DFT results

Fe2O3 (C2), (100) surface by learned potential, on a structure that it relaxed and DFT didn't → adsorption energy of O by a learned potential, on a structure that it relaxed and DFT didn't 2.82 eV, adsorption energy of OH by a learned potential, on a structure that it relaxed and DFT didn't 0.57 eV, adsorption energy of OOH by a learned potential, on a structure that it relaxed and DFT didn't 4.00 eV